When a native Zr interstitial (Zr_i) in baddeleyite (zirconium dioxide) (charge -1, spin 1/2, about C1 symmetry, nucleus: Zr with 7 O at 2.04 to 2.29 Å, 3.37 Å from the atom with the most spin) is calculated with DD-PBE0 on HSE06 geometries (remark: hardly checked against measurements for such a metal; the orbital term is left out, and may be large; the isotropic part lacks core polarization), the axial ⁹¹Zr hyperfine coupling b (A∥ = a + 2b) is -0.40 MHz.